DFT results

crystal & case & theory & remark & result \\
\hline
gaseous OsOF4 & name: tetrafluorooxoosmium & ωB97X-D3(BJ) & - & Os–O interatomic distance 1.621 Å; Os(center)–F(ligand) distance 1.857 Å; minimum F-Os-F angle 83 degrees; widest angle at osmium between two Os–F bonds 139 degrees; fluorine–osmium–oxygen angle 111 degrees \\
gaseous Os(OH)2⁺ & doublet, cation of: dihydroxoosmium & ωB97X-D3(BJ) & a ground state's spin is unsure & Os(center)–O(ligand) distance 1.738 Å; θ(O–Os–O) 168 degrees \\